First-principles data

| Formula | Space group | System | Functional | Remark | Result |
|---|---|---|---|---|---|
| VSi2 | P6_222, No. 180 | substitutional Cl on the Si site | r²SCAN | not checked against measurements | formation energy relative to that of Cl's most stable site (extreme V-rich limit, where a native defect costs no energy) 0.00 eV; formation energy relative to that of Cl's most stable site (extreme Si-rich limit, where a native defect costs no energy) 0.92 eV; formation energy relative to that of Cl's most stable site (chemical potentials midway between their two extremes) 0.00 eV |
| monoclinic HfO2 | P21/c | Rh on Hf's site, net spin 0 μB at charge -3 and 1 μB at charge -4, in a metastable form at charge -3 | DD-r2SCAN | a lower electronic state was found; one charge is never the lowest (negative U); such barriers missed their lab check, and real ones can be far lower | classical capture barrier from the configuration-coordinate curves (electron capture at charge -3) 0.00 eV; Marcus capture barrier (electron capture at charge -3) 0.00 eV |
| bare Ru(0001) | - | bis(acetylacetonato)dicarbonylruthenium adsorbed on a full inhibitor layer of (dimethylamino)trimethylsilane (bound by SiMe3(NMe2) → SiC5H14N* + ½ H2; 1.9 per nm²), 1.57 nm² cell, gas at 10 Pa | transition-state theory on rev-vdW-DF2//r2SCAN+rVV10 | not checked against measurements; the inhibitors move aside, over an unknown barrier; with estimated vibrations | log10 of the equilibrium fractional coverage by the intact molecule, ignoring reactions (250 °C) -7.3 |
| β-Si3N4 | P63/m | Ta on Si's site, net spin 0 μB at charge -1 and 1 μB at charge -2 | r²SCAN | the spin is unsure; this method missed its lab check | transition level above valence band (-1/-2) 4.48 eV; transition level below conduction band (-1/-2) 0.51 eV |
| gas-phase dissociation TaCl2(OEt) → TaCl(OEt) + Cl | - | - | r2SCAN-D4//ωB97X-D3(BJ) | not checked against measurements; a ground state's spin is unsure | bond dissociation energy at 0 K 4.82 eV |
| interstitial H near the interface of Si2N2O on Si(001) | - | 4.5 Å into the amorphous Si2N2O from interface 2, bonded to 1 N at charge +1, bonded to 2 Si at charge -1 | HSE | one site in one model; its depth differs with its charge; this method missed its lab check | effective correlation energy U (charge 0) -4.15 eV |
| amorphous InGaZnO_x (In/Ga/Zn molar ratio 1/1/4) | - | O atom (bonded to 1 In and 3 Zn; 3.21 Å from the defect) at interstitial H (charge -1; as H on metal; nearest metals Zn at 1.7 Å, Zn at 1.8 Å, Zn at 2.4 Å, Zn at 2.6 Å and Zn at 2.6 Å) | r²SCAN | not checked against measurements; a learned potential made the glass; usually not the lowest form at this charge; without the cell's charged background, about 0.2 eV higher per unit of positive charge; with the core hole its sign may differ | initial-state O 1s binding-energy shift (relative to its element's mean in the defect-free film) -0.27 eV; initial-state O 1s binding-energy shift (relative to the same atom without the defect) -0.05 eV |
| an isolated pair of neutral Sr and Tl atoms | - | lowest electronic state found | scalar-relativistic r2SCAN | - | highest occupied orbital energy (1.4 Å apart) -2.77 eV; highest occupied orbital energy (1.5 Å apart) -3.34 eV; highest occupied orbital energy (1.6 Å apart) -3.36 eV; highest occupied orbital energy (1.8 Å apart) -3.39 eV; highest occupied orbital energy (2 Å apart) -3.43 eV; highest occupied orbital energy (2.2 Å apart) -3.51 eV |
| Cl on O's site in amorphous Ga-Zn oxide (Ga:Zn = 1:5) | - | mean over sites, Fermi level at the conduction band minimum, against ½Cl2 and ½O2 | HSE | a learned potential made the glass; not checked against measurements | formation energy (charge +1) 2.02 eV |
| non-crystalline SiO2 with 4.1 surface OH groups per square nanometer | - | reaction O-[C3H9Si]* + Mo(NMe2)4 → O-Mo(NMe2)3* + [C3H9Si]NMe2 (Mo(NMe2)4 = tetrakis(dimethylamido)molybdenum) at a full inhibitor layer of (dimethylamino)trimethylsilane (bound by SiMe3(NMe2) + H* → SiC3H9* + C2H7N; 2.8 per nm²), 1.45 nm² surface unit cell, gas-phase pressure of 10 Pa | transition-state theory on ωB97M-V//r2SCAN+rVV10 | not checked against measurements; one patch of a glass that a learned potential made; the slab has a lower form; with estimated vibrations | log10 of the rate constant of the reaction from the adsorbed state in s⁻¹ (250 °C) -14.9 |
| sinoite (Si2N2O) | - | substitutional Fe on the Si site, charge -2, spin 2, about C1 symmetry, nucleus: Si with 1 O at 1.65 Å and 3 N at 1.65 to 1.75 Å, 3.06 Å from the atom with the most spin | r2SCAN on HSE06 geometries | - | net spin on the atom (in its Voronoi cell) 0.011 electrons |
| dissociation of adsorbed C2H2 into 2 adsorbed CH on Rh(111) at a B precoverage of 23.8 nm⁻² | - | in-plane cell area 1.01 nm² | harmonic transition-state theory on RPBE//rev-vdW-DF2 | the layer has a lower arrangement that the search missed; the surface itself rearranges; counts from the reactant's rearranged layer; the top may be too high, as its layer is in a higher form than the reactant's | log10 of the reaction probability per collision from the gas (300 °C) 0.0 |
| wurtzite GaN with Mg on 4.17% of the cation sites and Ti on 4.17% of the cation sites | - | stress-free, one quasi-random Ga44Mg2Ti2N48 cell | r2SCAN+rVV10 | - | effective coordination number of N 4.0; mean bond length of N 1.947 Å |
| Ti3Rh5 | Pbam, No. 55 | r²SCAN meta-GGA geometry, axes labelled b, a, c from longest to shortest | r²SCAN | - | ballistic conductance per area (across the (001) plane) 0.414 ×10¹⁵ S/m²; ballistic conductance per area (across the (100) plane) 0.364 ×10¹⁵ S/m²; ballistic conductance per area (across the (010) plane) 0.449 ×10¹⁵ S/m²; ballistic conductance per area (across the (110) plane) 0.382 ×10¹⁵ S/m²; ballistic conductance per area (across the (101) plane) 0.383 ×10¹⁵ S/m²; ballistic conductance per area (across the (011) plane) 0.414 ×10¹⁵ S/m² |
| Σ19 (331)[1-10] symmetric tilt grain boundary in rock-salt TiC | - | - | r2SCAN + Landauer transport | this method missed its lab check on pure metals' clean boundaries | specific resistance 16.7 fΩ m²; mean electron reflection probability 84.4 %; Landauer conductance per area 0.05068 ×10¹⁵ S/m² |
| ZrF4(s) | C2/c | etch reaction ZrF4(s) + 4 NH3(g) → Zr(NH2)4(g) + 4 HF(g) | RPBE//r2SCAN+rVV10 | only r2SCAN+rVV10 has a lab check's verdict | overall reaction energy per atom removed 5.66 eV |
| SiH2Cl2* → SiHCl2* + H* on Si/Ti-terminated Ti5Si3(0001) | - | - | optB88-vdW//rev-vdW-DF2 | not checked against measurements; the program warned about an electronic state | reaction energy (each species adsorbed separately) -1.19 eV |
| the gas-phase reaction Al(C2H5)2(MeCp) → Al(C2H5)2 + MeCp | - | - | a collision-limit estimate on PBE0-D3(BJ) with Lindemann falloff | not checked against measurements | log10 of an upper bound on the rate constant in s⁻¹ (300 °C, in 100 Pa of N2) -8.5 |
| amorphous SiC:H dielectric whose H atomic fraction is 42% (represented by Si40C44H60) | - | reaction Si-C + H2O → Si-OH + H-C of one molecule with one Si-C bond, single typical site, bond length 1.9 Å, first shell of target Si: 4 C, of leaving C: 2 H and 2 Si, angles to the bond at C: 106°, 108°, 109° | r2SCAN on r2SCAN+rVV10 geometries | barely checked against measurements; the glass is a bond-switching model; probably about 0.2 eV too low, to judge by coupled cluster on molecules | transition-state energy (relative to the free gas and the empty glass) 3.00 eV; activation barrier (from the molecule's lowest state beside the bond) 3.08 eV |
| CN* → C* + N* on Ir(211) | - | - | r2SCAN+rVV10//rev-vdW-DF2 | not checked against measurements | reaction energy (each species adsorbed separately) -0.18 eV |
| reduced-density amorphous InGaZnO4 (ρ = 5.53 g cm⁻³) | - | O atom (bonded to 1 In, 1 Ga and 1 Zn; 2.80 Å from the defect) at interstitial H (charge -1; as H on metal; nearest metals In at 1.9 Å, In at 2.0 Å, Zn at 2.2 Å, Ga at 3.2 Å and Zn at 3.3 Å) | HSE06 on r2SCAN geometries | such values missed their lab check; a learned potential made the glass; usually not the lowest form at this charge | quadrupole coupling C_Q of ¹⁷O 4.41 MHz |
| bare TiN(100) slab | - | reaction [C4H9O3P]H* + RuO4 → [C4H9O3P]ORuO2(OH)* at a full inhibitor layer of butylphosphonic acid (bound by BuPO3H2 → PC4H10O3* + ½ H2; 5.6 per nm²), 1.78 nm² surface unit cell, gas-phase pressure of 10 Pa | transition-state theory on r2SCAN+rVV10 | not checked against measurements; an unconfirmed saddle; its electronic state is in doubt; with estimated vibrations | log10 of the reverse rate constant in s⁻¹ (250 °C) -8.0; log10 of the reaction probability per collision (250 °C) -10.6 |
| the gas-phase dissociation SbFCl⁻ → SbCl⁻ + F | - | - | ωB97M-V//ωB97X-D3(BJ) | not checked against measurements; a ground state's spin is unsure | dissociation energy at 0 K 4.45 eV |
| free pair of neutral aluminum and nickel atoms | - | lowest-energy state found, zero impact parameter, as a function of c.m. collision energy | scalar-relativistic Hartree-Fock | not checked against measurements | distance of closest approach (at 3000 eV) 0.296 Å |
| reaction Ta((CH3)3CN)(N(CH3)2)2* → Ta((CH3)3CN)(N(CH3)2)* + N(CH3)2* on Si-terminated TaSi2(10-12) | - | - | RPBE//rev-vdW-DF2 | the barrier may be too low, as DFT didn't follow the whole path; the top lies below the separated reactants or products | activation barrier from the adsorbed reactant -0.03 eV |
| the reaction CN* → C* + N* on Si-terminated PtSi(011) (axes b < a < c) | - | - | RPBE//rev-vdW-DF2 | not checked against measurements; the surface itself rearranges | reaction energy (each species adsorbed separately) 2.86 eV |
| SiC | P6_3mc, No. 186 | Se_Si at the (0001) double Shockley stacking fault (2SSF) of type (6,2), 4H, Zhdanov notation read toward the Si face, charge state 0, relative to the same defect on the bulk cubic site | PBEsol on rescaled r2SCAN geometries (VASP) | not checked against measurements; a lower structure may be missing | site energy (0.9 Å from the fault's middle towards the anion face, in cubic stacking) 0.053 eV; site energy (1.6 Å from the fault's middle towards the cation face, in cubic stacking) 0.069 eV |
| reaction MoH2Cp2* + O* → MoH2(Cp)* + cyclo[CH(O)CHCHCHCH]* on Mo(110) | - | - | harmonic transition-state theory on r2SCAN+rVV10//rev-vdW-DF2 | the same calculation in rev-vdW-DF2 missed its lab check on barriers | log10 of the backward rate constant in s⁻¹ (300 °C, per site at unit coverages) 1.8 |
| reaction acac* → CH3C(O)CC(CH3)O* + H* on Ru/Si-terminated CsCl-type RuSi(110) | - | acac: acetylacetonate | rev-vdW-DF2 | - | C-H distance in the transition state (breaking bond) 1.61 Å; magnitude of the transition state's imaginary frequency (rigid slab) 736 cm-1; net Bader charge on the adsorbate in the transition state -0.99 e; zero-point correction to the forward barrier -0.14 eV |
| LiNbO3-type LiTaO3 | - | substitutional As on the Ta site | r²SCAN | - | Bader charge of the As atom (defect charge 0) 2.88 e; Bader charge of the As atom (defect charge -2) 1.88 e |
| the reaction cyclo[CH(SiCl)CHCHCHCH]* → cyclo[CH(Si)CHCHCHCH]* + Cl* on Si-terminated MnP-type RhSi(011) (axes b < a < c) | - | - | optB88-vdW//rev-vdW-DF2 | the same calculation in rev-vdW-DF2 missed its lab check | activation barrier from the adsorbed reactant 0.22 eV |
| the aqueous equilibrium [Hg(H2O)6]²⁺ + C3H4N2 ⇌ [Hg(C3H4N2)(H2O)5]²⁺ + H2O | - | ligand, in any protonation state: imidazole | PBE0-D3(BJ)/SMD//B3LYP-D4 with no outer waters | the same calculation in ωB97M-V/SMD missed its lab check; the method's mean absolute error on like measurements is 8.8 log units | log10 of the binding constant at 25 °C 8.8 |